Simulation summary

AlSb (aluminum antimonide) (#136), (100) surface, 11.2 Å film
functional: SOGGA
theoretical bandgap energy: 0.28 eV
experiment: bulk AlSb (zincblende, F-43m): band gap = 1.6 eV (0 K)

NiSe (nickel selenide) (#136), (100) surface, 9.6 Å film
functional: PBEsol
electronic DOS in a window of about ±0.2 eV centered on the Fermi energy: 0.929 states/eV per atom

Cu4In3AlO8 (copper indium aluminum oxide) (#12), neutral Cu vacancy (2-fold site), 32-atom cell
functional: r2SCAN+D4
theoretical widest DOS gap near the Fermi level E_F: 1.033 eV
theoretical E_LUMO − E_HOMO: 0.000 eV

intermetallic TiPdAl (#194), (10-10) surface, 7.7 Å film
functional: PBEsol
theoretical bandgap energy: 0.00 eV

intermetallic Co2NiAl3 (#156), (11-20) surface, 5.4 Å film
functional: PBEsol
specific surface energy: 1.83 J m⁻²

intermetallic Sc3Pt2Ag3 (#189)
functional: r2SCAN
C33: 120.7 GPa
C44: 45.80 GPa
Poisson's ratio (Voigt–Reuss–Hill average): 0.340
polycrystalline longitudinal sound velocity: 4.081 km/s
polycrystalline shear wave velocity: 2.008 km/s
θ_D from elastic constants: 252.2 K

Mg5Sn2 (Ibam), (010) surface, 14.1 Å film
functional: PBEsol
remark: doubtful
electronic DOS in a window of about ±0.2 eV centered on the Fermi energy: 0.441 states/eV per atom

intermetallic Hf5MnRh4 (#123)
functional: r2SCAN
remark: without LO-TO splitting
top zone-centre optical mode: 243 cm⁻¹